Computed values

(010)-oriented ordered GaP0.25As0.5Sb0.25 surface in Cm, monoclinic, slab thickness = 10.3 Å; PBE; electron affinity 4.12 eV
(001)-oriented m-zirconium oxide surface, slab thickness = 7.8 Å; HSE06@PBE; electron affinity 2.58 eV [observed: ZrO2 (phase not stated): electron affinity = 2.5 eV]
(110)-oriented chalcopyrite-type zinc germanium diphosphide surface, slab thickness = 3.9 Å; PBE+D3(BJ); electron affinity 4.38 eV [observed: ZnGeP2 (I-42d): electron affinity = 3.58 eV]
InTeI in P2_1/c, monoclinic, two-dimensional crystal, 1L; PBE+D3(BJ); electron affinity 4.03 eV
diamond cubic Si in Fd-3m, (111) surface, 9.4 Å film, hydrogen-capped; PBEsol; electron affinity 3.56 eV
(11-20)-oriented ordered Mg0.5Zn0.5O surface in R3m, rhombohedral, slab thickness = 6.5 Å; PBE; electron affinity 3.56 eV
In2PSb in R3m, (11-20) surface, 4.4 Å film; revPBE+D3(BJ); electron affinity 3.51 eV
2H-WSSe in P63mc, sheet, 3 layers; PBE+D3(BJ) (remark: doubtful); electron affinity 3.29 eV
(100)-oriented silver(I) sulfide surface in Cmcm, orthorhombic, slab thickness = 4.6 Å; r2SCAN; electron affinity 3.31 eV [observed: Ag2S (P21/c): electron affinity = 3.66 eV]
(100)-oriented GaIn2Sb3 surface in I-4m2, tetragonal, slab thickness = 9.2 Å; LDA; electron affinity 4.34 eV
rhombohedral bismuth triselenide in R-3m, rhombohedral, two-dimensional crystal, layer count 2; PBE+D3(BJ); electron affinity 5.08 eV
(110)-oriented lanthanum orthotantalate surface in C2/m, monoclinic, slab thickness = 7.7 Å; PBE; electron affinity 1.84 eV
(11-20)-oriented ordered Cd0.5Zn0.5Se0.5Te0.5 surface in R3m, rhombohedral, slab thickness = 8.6 Å; PBE; electron affinity 3.97 eV
(001)-oriented t-lanthanum orthoniobate surface, slab thickness = 11.7 Å; rev-vdW-DF2; electron affinity 3.22 eV
(11-20)-oriented ordered CdSe0.5Te0.5 surface in R3m, rhombohedral, slab thickness = 11.1 Å; HSE06@PBE; electron affinity 3.96 eV
(100)-oriented ordered Ge0.2Si0.8 surface in C2/m, monoclinic, 11.3 Å layer with hydrogen surface passivation; PBE; electron affinity 3.65 eV
VCl3 in R-3, sheet, 1 layer; r2SCAN+rVV10; electron affinity 6.01 eV
(11-20)-oriented ordered Ga0.5Al0.5Sb surface in R3m, rhombohedral, slab thickness = 4.4 Å; PBE; electron affinity 3.81 eV
(100)-oriented In3P2Sb surface in Imm2, orthorhombic, slab thickness = 8.6 Å; RPBE+D3; electron affinity 3.67 eV
MoSeTe in P6_3mc, hexagonal, two-dimensional crystal, 1L; optB86b-vdW (remark: doubtful); electron affinity 4.29 eV
InGa2Te3, sheet; PBE; electron affinity 3.82 eV
θ-Al2O3 in C2/m, (110) surface, 5.7 Å film; HSE06@PBE; electron affinity 2.84 eV [observed: Al2O3 (phase not stated): electron affinity = 1.92 eV]
tungsten(IV) sulfide, two-dimensional crystal; LDA; electron affinity 4.09 eV
(11-20)-oriented Ba2PCl surface in R-3m, rhombohedral, slab thickness = 9.2 Å; SCAN; electron affinity 1.53 eV
(11-20)-oriented Hg2CdTe3 surface in P3m1, trigonal, slab thickness = 9.2 Å; r2SCAN; electron affinity 4.10 eV
Sb2Te2S, two-dimensional crystal; HSE06@PBE; electron affinity 3.99 eV
(010)-oriented brookite titanium(IV) oxide surface in Pbca, orthorhombic, slab thickness = 4.6 Å; PBEsol; electron affinity 4.70 eV [observed: TiO2 (phase not stated): electron affinity = 4.1 eV]
(010)-oriented Al2AsN surface in Cm, monoclinic, slab thickness = 3.6 Å; r2SCAN; electron affinity 3.06 eV
(11-20)-oriented AlIn2P2As surface in P3m1, trigonal, slab thickness = 8.3 Å; LDA; electron affinity 4.22 eV
CdI2-type MgBr2 in P-3m1, sheet, 4 layers; PBE+D3(BJ); electron affinity 2.72 eV
TiMnI6 in R3, rhombohedral, two-dimensional crystal, 1L; LDA; electron affinity 5.39 eV
wurtzite AlN in P63mc, (10-10) surface, 10.8 Å film; PBE+D3(BJ); electron affinity 3.06 eV [observed: AlN (P63mc): electron affinity = 1.9 eV]